{"formula": "monoclinic ZrO2", "case": "pair made of strontium incorporated on the zirconium sublattice and a vacant oxygen site, charge -2, on the O site with 3 Zr at 2.05 to 2.16 Å, atom: O with 2 Zr at 1.96 to 2.06 Å and 1 Sr at 2.30 Å, 2.3 Å from the defect", "xc": "r²SCAN", "remark": "the vacancy's electrons may be shared out unevenly", "ground-state q_Bader(O) [e]": -1.29, "change in O Bader charge relative to the perfect crystal [e]": 0.01}
{"formula": "alpha-Al2O3", "case": "pair made of gallium incorporated on the aluminum sublattice and yttrium incorporated on the aluminum sublattice, charge -2, atom: O with 2 Al at 1.74 to 1.75 Å and 1 Y at 2.15 Å, 2.1 Å from the defect", "xc": "r²SCAN", "ground-state q_Bader(O) [e]": -1.60, "change in O Bader charge relative to the perfect crystal [e]": 0.08}
{"formula": "α-cristobalite SiO2(101) with 4.9 Si-CH3 per nm²", "case": "O atom (in O4Ru; bonded to Ru, and to Si of the surface) of reacted RuO4 (turned into CH3O4Ru (with CH3 from the slab, on Si)), coverage 0.61 per nm²", "xc": "r²SCAN on r²SCAN+rVV10 geometries", "remark": "other products may be lower", "ground-state partial charge on O from Bader analysis [e]": -1.21, "final-state partial charge on O from Bader analysis, including the charge of the core hole [e]": -0.76, "screening electrons gained by the adsorbate with the core hole (Bader count, which overstates charge transfer)": 0.27}
{"formula": "monoclinic HfO2", "sg": "P21/c", "case": "pair made of lutetium incorporated on the hafnium sublattice and an interstitial fluorine atom, charge -2", "xc": "r²SCAN", "net atomic charge from Bader analysis for one O atom 1.9 Å from the center of the defect [e]": -1.29, "net atomic charge from Bader analysis for one O atom 2.0 Å from the center of the defect [e]": -1.29, "net atomic charge from Bader analysis for one O atom 2.5 Å from the center of the defect [e]": -1.38, "net atomic charge from Bader analysis for one O atom 2.7 Å from the center of the defect [e]": -1.31, "net atomic charge from Bader analysis for one Hf atom 2.8 Å from the center of the defect [e]": 2.66, "partial charge q from Bader analysis of one O atom 3.0 Å away from the defect center, the lower in signed value of 2 types there [e]": -1.37}
{"formula": "β-Ga2O3", "case": "pair made of calcium incorporated on the gallium sublattice and lithium incorporated on the gallium sublattice, charge -1, on the Ga site with 4 O at 1.84 to 1.87 Å and the Ga site with 6 O at 1.94 to 2.07 Å", "xc": "r²SCAN", "net atomic charge from Bader analysis for one O atom 1.4 Å from the center of the defect [e]": -0.73, "net atomic charge from Bader analysis for one O atom 1.8 Å from the center of the defect [e]": -1.34, "net atomic charge from Bader analysis for one O atom 2.4 Å from the center of the defect [e]": -0.73, "net atomic charge from Bader analysis for one Ga atom 2.6 Å from the center of the defect [e]": 1.88, "mean Bader charge on 2 O atoms at 2.7 Å from the defect centre [e]": -1.33, "net atomic charge from Bader analysis for one O atom 2.9 Å from the center of the defect [e]": -1.33}
{"formula": "hafnon (HfSiO4)", "case": "phosphorus incorporated on the silicon sublattice, charge -1", "xc": "r²SCAN", "mean Bader charge on 3 O atoms at 1.5 Å from the defect centre [e]": -1.45, "net atomic charge from Bader analysis for one O atom 2.3 Å from the center of the defect [e]": -1.20, "net atomic charge from Bader analysis for one Si atom 2.9 Å from the center of the defect [e]": 3.14, "net atomic charge from Bader analysis for one Hf atom 2.9 Å from the center of the defect [e]": 2.71, "net atomic charge from Bader analysis for one O atom 3.0 Å from the center of the defect [e]": -1.44, "net atomic charge from Bader analysis for one Hf atom 3.2 Å from the center of the defect [e]": 2.72}